First-principles data

Crystal	Case	Functional	Remark	Result
Ni at the Σ7 (0001) twist grain boundary in hcp Ru	one solute atom per 1.33 nm²	PBEsol	only its sign in r2SCAN was checked against measurements	Rice-Wang change in work of separation per solute atom, solute at its most stable site on either fracture surface (negative if embrittling) -0.03 eV
N in an interstitial site of the (112) symmetric tilt grain boundary about [1$\bar{1}$0] in θ-CuAl$_2$	one solute atom per 0.83 nm²	RPBE	not checked against measurements; it's nearly two separate defects in one place; on the faces it's nearly two separate defects; the fracture surfaces are metastable; may depend strongly on the coverage	change in Griffith work of interfacial separation per solute atom (Rice-Wang, negative if embrittling), solute kept at the site where cleavage finds it 0.46 eV
Mn-doped Rh(111)/bilayer graphene coincidence interface	one solute atom per 0.81 nm², matched at 13:16 surface cells, rotated by 13.9°, graphene strained by -1.6% and -1.6%	rev-vdW-DF2	the same calculation in r2SCAN missed its lab check; an idealized interface, with no sites tried inside the graphene	ΔW$_{sep}$ per solute atom (Rice-Wang), solute on the Rh fracture surface, negative for embrittlement 0.17 eV
interstitial F at the coincidence interface of tetragonal MoSi2(110) with N-terminated wurtzite AlN(000-1)	one solute atom per 0.71 nm², matched at 4:9 surface cells, rotated by 0.1°, AlN strained by -2.8% and -3.1%	PBEsol	the same calculation in r2SCAN missed its lab check; an idealized interface, with no sites tried inside the AlN; a lower, rearranged form isn't counted; a lower, rearranged form on a fracture surface isn't counted; the conductor would break within itself first; the fracture surfaces are metastable; includes a transfer of charge that parted faces wouldn't have	change in ideal work of separation per segregant atom, Rice-Wang thermodynamic model, segregant on the AlN fracture surface (negative if embrittling) 0.55 eV
Ru-for-Si substitution at the Σ9 (221)[1$\bar{1}$0] symmetric tilt grain boundary in CaF2-structured CoSi$_2$	one solute atom per 1.27 nm²	PBEsol	not checked against measurements	Rice-Wang change in work of separation per solute atom, solute at its most stable site on either fracture surface (negative if embrittling) 0.53 eV
Ni at the coincidence interface of Mo(110) with N-terminated TiN(111)	one solute atom per 0.98 nm², matched at 14:13 surface cells, rotated by 0.8°, TiN strained by 0.2% and -2.7%	RPBE	the same calculation in r2SCAN missed its lab check; an idealized interface, with no sites tried inside the TiN; the fracture surfaces are metastable	change in ideal work of separation per segregant atom, Rice-Wang thermodynamic model, segregant on the TiN fracture surface (negative if embrittling) -0.28 eV
interfacial Cl in the Ru(0001)/bcc-Ta(110) coincidence-lattice supercell	one solute atom per 0.76 nm², matched at 6:5 surface cells, rotated by 19.5°, Ta strained by 0.2% and -1.8%	RPBE	the same calculation in r2SCAN missed its lab check; an idealized interface, with no sites tried inside the Ta; the conductor would break within itself first	ΔW$_{sep}$ per solute atom (Rice-Wang), solute on the Ta fracture surface, negative for embrittlement -5.45 eV
substitutional Ta at the Al site of the Σ5 (310)[001] symmetric tilt grain boundary in CsCl-type RhAl	one solute atom per 0.84 nm²	r2SCAN	not checked against measurements	Rice-Wang change in work of separation per solute atom, solute at its most stable site on either fracture surface (negative if embrittling) -0.04 eV; change in work of separation per unit area (solute at its most stable site on either fracture surface) -0.01 J m⁻²; fracture-surface segregation energy, lowest over the sites of both surfaces, relative to substitutional solute in bulk RhAl (negative = attractive) -1.11 eV
Cr at the coincidence interface of Ru(0001) with Si-terminated 3C-SiC(111)	one solute atom per 0.76 nm², matched at 4:3 surface cells, rotated by 30°, SiC strained by 1.4% and 1.4%	RPBE	the same calculation in r2SCAN missed its lab check; an idealized interface, with no sites tried inside the SiC; includes a transfer of charge that parted faces wouldn't have	change in ideal work of separation per segregant atom, Rice-Wang thermodynamic model, segregant on the SiC fracture surface (negative if embrittling) 0.23 eV
hafnium at the Σ3 (112)[1$\bar{1}$0] symmetric tilt grain boundary in fcc copper	one solute atom per 0.63 nm²	RPBE	only its sign in r2SCAN was checked against measurements	Rice-Wang change in work of separation per solute atom, solute at its most stable site on either fracture surface (negative if embrittling) 0.42 eV
Mn substituting for Si at the coincidence interface of tetragonal MoSi2(110) with Ta-terminated WC-type TaN(0001)	one solute atom per 0.71 nm², matched at 4:9 surface cells, rotated by 0.1°, TaN strained by 2.8% and 2.5%	PBEsol	the same calculation in r2SCAN missed its lab check; an idealized interface, with no sites tried inside the TaN; the conductor would break within itself first	change in ideal work of separation per segregant atom, Rice-Wang thermodynamic model, segregant on the TaN fracture surface (negative if embrittling) 1.52 eV
interstitial fluorine at the Σ3 symmetric tilt grain boundary with (111) boundary plane and [1$\bar{1}$0] tilt axis in fluorite NiSi$_2$	one solute atom per 0.88 nm²	r2SCAN	not checked against measurements	Rice-Wang change in work of separation per solute atom, solute at its most stable site on either fracture surface (negative if embrittling) -2.52 eV; change in work of separation per unit area (solute at its most stable site on either fracture surface) -0.46 J m⁻²; surface segregation energy from an interstitial site in bulk NiSi$_2$, solute at its most stable site on either fracture surface (negative if bound) -4.16 eV
W_Sc substitutional defect at the Al$_3$Sc(111)/Ti(0001) coincidence-lattice interface	one solute atom per 0.87 nm², matched at 1:4 surface cells, rotated by 0°, Ti strained by -1.6% and -1.6%	RPBE	the same calculation in r2SCAN missed its lab check; an idealized interface, with no sites tried inside the Ti; the conductor would break within itself first	change in ideal work of separation per segregant atom, Rice-Wang thermodynamic model, segregant on the Al$_3$Sc fracture surface (negative if embrittling) 0.16 eV
substitutional Mn on Ti sites at the (131) twin boundary of C54-TiSi$_2$	one solute atom per 0.73 nm², with a the shortest axis and c the longest	RPBE	not checked against measurements	Rice-Wang change in work of separation per solute atom, solute at its most stable site on either fracture surface (negative if embrittling) -0.35 eV
Cu substituting for Si at the coincidence interface of tetragonal WSi$_2$(110) with Ti-terminated TiN(111)	one solute atom per 0.71 nm², matched at 4:9 surface cells, rotated by 0.2°, TiN strained by 1.2% and 0.4%	RPBE	the same calculation in r2SCAN missed its lab check; an idealized interface, with no sites tried inside the TiN; the conductor would break within itself first	change in ideal work of separation per segregant atom, Rice-Wang thermodynamic model, segregant on the TiN fracture surface (negative if embrittling) 0.30 eV
Zr at the Cu(111)/C-terminated 3C-SiC($\bar{1}$$\bar{1}$$\bar{1}$) coincidence interface	one solute atom per 0.72 nm², matched at 13:9 surface cells, rotated by 13.9°, SiC strained by -1.4% and -1.4%	r2SCAN	this method missed its lab check; an idealized interface, with no sites tried inside the SiC	ΔW$_{sep}$ per solute atom (Rice-Wang), solute on the Cu fracture surface, negative for embrittlement 1.68 eV; change in work of separation per unit area (solute on the Cu fracture surface) 0.37 J m⁻²